With r2SCAN+rVV10, we obtain for GdNa3I3Br3 (#146) a μ_0M_s of 0.24 T.

Calculations on Tl6TaCl12 (R-3) with r2SCAN+rVV10 yield a μ_0M_s of 0.016 T and an electron spin polarisation at εF of -45 %.

With DFT-r2SCAN, we obtain for LaVS3 (Pnma) a μ_0M_s of 0.23 T.

With DFT-r2SCAN, we obtain for Ni6Fe2V (#12) a μ_0M_s of 0.92 T and an electron spin polarisation at εF of -36 %.

With DFT-r2SCAN, we obtain for GaNi5Fe2 (#69) a μ_0M_s of 1.09 T and an electron spin polarisation at εF of -46 %.

Calculations on TcThAsN (#129) with DFT-r2SCAN yield a μ_0M_s of 0.13 T and an electron spin polarisation at εF of 7 %.

Calculations on NpPb2TlBr8 (#10) with r2SCAN+rVV10 yield a μ_0M_s of 0.11 T.

With r2SCAN+rVV10, we obtain for CsBePuS3 (P21/m) a μ_0M_s of 0.35 T.

Calculations on C10H12N2NiO6S2 (#2) with r2SCAN+rVV10 yield a μ_0M_s of 0.075 T.

Calculations on MnZr3Sc3As2 (#189) with DFT-r2SCAN yield a μ_0M_s of 0.088 T and an electron spin polarisation at εF of 23 %.

Calculations on Ni12CuZn3 (P4/mmm) with DFT-r2SCAN yield a μ_0M_s of 0.40 T and an electron spin polarisation at εF of -46 %.

With DFT-r2SCAN, we obtain for Li4NaF6 (#63) a μ_0M_s of 0.12 T and an electron spin polarisation at εF of -100 %.

With r2SCAN+rVV10, we obtain for Ba4P (Cm) a μ_0M_s of 0.028 T and an electron spin polarisation at εF of 8 %.

Calculations on Ce2Fe12Co5 (R-3m) with DFT-r2SCAN yield a μ_0M_s of 1.70 T and an electron spin polarisation at εF of -69 %.

Calculations on MnAg2RbBr6 (#1) with r2SCAN+U+rVV10 yield a μ_0M_s of 0.19 T and an electron spin polarisation at εF of 13 %.

Calculations on K2LiEuI6 (Fm-3m) with r2SCAN+rVV10 yield a μ_0M_s of 0.17 T and an electron spin polarisation at εF of 73 %.

With DFT-r2SCAN, we obtain for IrNi2Sc (#123) a μ_0M_s of 0.21 T and an electron spin polarisation at εF of -31 %.

With r2SCAN+U, we obtain for PuMgTlBr6 (#163) a μ_0M_s of 0.18 T.

Calculations on ZnPt2Ni8 (#12) with DFT-r2SCAN yield a μ_0M_s of 0.53 T and an electron spin polarisation at εF of -65 %.

Calculations on Ta3CrSe8 (#187) with r2SCAN+rVV10 yield a μ_0M_s of 0.035 T and an electron spin polarisation at εF of -10 %.

Calculations on ZnRu4V3 (#47) with DFT-r2SCAN yield a μ_0M_s of 0.050 T and an electron spin polarisation at εF of 35 %.

Calculations on K2TiOs3O12 (C2) with DFT-r2SCAN yield a μ_0M_s of 0.045 T.

With DFT-r2SCAN, we obtain for TiV5Mo2 (I4/mmm) a μ_0M_s of 0.30 T and an electron spin polarisation at εF of -17 %.

Calculations on K4NpO10S2Cl (#13) with r2SCAN+U yield a μ_0M_s of 0.073 T.